Computed values

## AgMg$_{2}$InTe$_{4}$ in #121, Al$_{\mathrm{Mg}}$ center, under the most favorable growth conditions for the defect
r2SCAN+rVV10 with HSE06 band edges results
remark: further charges may be stable
midgap formation energy: 0.22 eV

## Ca$_{2}$Ge$_{3}$O$_{8}$ in #12, Li$_{\mathrm{Ca}}$ center, under the most favorable growth conditions for the defect
r2SCAN with HSE06 band edges results
remark: further charges may be stable
midgap formation energy: 0.79 eV